Computed values

With rev-vdW-DF2, we obtain for a sheet of SnPtSe4 (P2/c) (1 layer) an ionization potential of 6.1 eV. With SCAN, we obtain for a (010) thin film of TiSi (t ≈ 10 Å, outermost Ti atoms replaced with Mo) a computed energy gap of 0.0 eV. With DFT-PBE, we obtain for rhombohedral Li2CuAlAs2(11-20) (R3m) (thickness t = 4.1 Å) an E_vac − E_CBM of 2.4 eV. With DFT-PBEsol, we obtain for indium on the silicon site (In(Si)) in trigonal C3Si (P3m1) (1/9 substitution) a substitutional energy of 5.5 eV. With PBE0@PBE, we obtain for orthorhombic Ga2AlAs3(010) (Imm2) (thickness t = 12.2 Å) a computed energy gap of 2.3 eV. Calculations on Zn2Ni2TiSiO8 (Imm2) with CHGNet 0.3.0 (machine-learned potential) yield a V/N of 10 Å3/atom. With vdW-DF-cx, we obtain for bromine on the tellurium site (Br(Te)) in trigonal Sc6NiTe2 (P31m) (1/6 substitution) an electronic density of states near the Fermi level (within about 0.4 eV) of 1.054 states/eV per atom. Calculations on a neutral selenium vacancy defect (Vac(Se)) in a sheet of WSSe (vs. pure elements, 36 atoms/cell) with DFT-PBE (remark: doubtful: it includes the strain energy of another functional's geometry) yield a defect formation energy of 2.4 eV. With SevenNet-l3i5 (machine-learned potential), we obtain for Ba2SrZr2Nb2O12 (R-3m) a bulk elastic modulus of 161 GPa. Calculations on oxygen on the nitrogen site (O(N)) (next to 1 Al and 3 In) in rhombohedral ordered In0.5Al0.5N (R3m) (1/14 substitution) with DFT-r2SCAN yield a substitutional energy of -2.0 eV. Calculations on c-BN(110) (thickness t = 7.6 Å) with DFT-HSE06 yield a computed energy gap of 3.9 eV. In experiments on bulk BN (cubic (zincblende), F-43m), the band gap is 6.0 eV (indirect). Calculations on silver on the palladium site (Ag(Pd)) (site 2 of 3) in orthorhombic SrZrPd4Ga4 (Cmm2) (1/12 substitution) with DFT-PBE yield a cell parameter a of 5.896 angstrom, a b of 5.901 angstrom, a length of lattice vector c of 10.93 angstrom, a mean dopant-site bond length (CN = 5) of 2.693 angstrom and a relative change in volume per atom of 0.710 %. Calculations on the (11-20) surface of TiHfCN (R3m) (9.4 Å film) with DFT-PBEsol yield a surface energy σ of 3.4 J/m². With DFT-PBEsol, we obtain for TiTa2NbC4 (P2/m) an electronic density of states near the Fermi level (within about 0.4 eV) of 0.321 states/eV per atom. With DFT-PBE, we obtain for hexagonal ordered Hf0.5Zr0.5N(11-20) (P-6m2) (thickness t = 6.3 Å) (remark: doubtful: it includes the strain energy of another functional's geometry) a surface energy σ of 2.5 J/m². With PET-OMAD-S (machine-learned potential), we obtain for orthorhombic BIn3Sb2As2 (Amm2) a VRH shear modulus G of 22.05 GPa, a VRH Young's modulus of 58.19 GPa, a max. Γ phonon freq. (computed cell) of 468.2 1/cm, a polycrystalline Poisson's ratio ν (Hill average) of 0.319, a hardness (Vickers, empirical estimate) of 3.330 GPa and a longitudinal sound velocity vl (polycrystalline) of 3.785 km s⁻¹. Calculations on a neutral N vacancy (4-fold site) in ScV4N5 (P4/mmm) (30-atom cell, from the pure elements) with DFT-PBEsol yield a defect formation energy of 3.3 eV. Calculations on trigonal MgZnSSe(11-20) (P3m1) (thickness t = 10.1 Å) with SCAN yield a computed minimum vertical band gap of 2.916 eV. With PET-OMat-S (machine-learned potential), we obtain for orthorhombic W2MoSi6(001) (Immm) (thickness t = 4.8 Å) a surface energy σ of 2.6 J/m². With DFT (LDA), we obtain for monoclinic CoGe(100) (thickness t = 11.4 Å) (remark: doubtful: it includes the strain energy of another functional's geometry) a surface energy σ of 2.2 J/m². Calculations on a neutral hafnium vacancy defect (Vac(Hf)) (site 2 of 4) in tetragonal Hf8N5 (P-4m2) (26-site supercell, μ_Hf at the Hf-rich limit) with MACE-MPA-0 (machine-learned potential) yield a defect formation energy of 2.8 eV. With DFT-PBEsol, we obtain for V2TaNbO8 (C222) a V/N of 12 Å3/atom. Calculations on tetragonal NaYZnN2 (I4mm) with PET-OMAD-S (machine-learned potential) yield a C44 of 22.14 GPa. Calculations on NiAs-type VP (P63/mmc) with DFT-PBE yield an electronic density of states near the Fermi level (within about 0.2 eV) of 0.610 states/eV per atom and an average vF of 2.556 10⁵ m/s. Calculations on monoclinic CaMgC2N4 (C2/m) with HSE06@PBE yield a computed energy gap of 4.9 eV. Calculations on trigonal Mo3WS5Se3 (P3m1) with PBE+D3(BJ) yield a cell parameter a of 3.195 angstrom and a length of lattice vector c of 24.62 angstrom. With DFT-PBEsol, we obtain for tantalum on the tungsten site (Ta(W)) (site 1 of 2) in orthorhombic Ti3W3Ir2 (Pmm2) (Ta doping level: 16.7%) an electronic density of states near the Fermi level (within about 0.4 eV) of 0.707 states/eV per atom. With HSE06@PBE, we obtain for orthorhombic ordered GaP0.4As0.6(100) (Imm2) (thickness t = 3.9 Å) an E_vac − E_CBM of 3.4 eV. With DFT-PBE, we obtain for Mg substituting for Zn in CuZn (R-3m) (1 in 16) (remark: doubtful: it includes the strain energy of another functional's geometry) a substitutional energy of 0.3 eV. Calculations on NbCoSn half-Heusler(110) (thickness t = 8.3 Å) with DFT-PBEsol yield a vacuum work function of 4.4 eV. With DFT-PBE, we obtain for the neutral fluorine self-interstitial (F(i)) in rhombohedral LaAgF4 (R-3m) (vs. pure elements, 24 atoms/cell) (remark: doubtful) a defect formation energy of -1.5 eV. With DFT-r2SCAN, we obtain for phosphorus on the oxygen site (P(O)) (next to 3 Sn) in hexagonal Zn2Sn3O8 (P63mc) (1/16 substitution) a total magnetization of the cell of 0.999 Bohr magnetons and a maximum atom-resolved spin moment of 0.291 Bohr magnetons.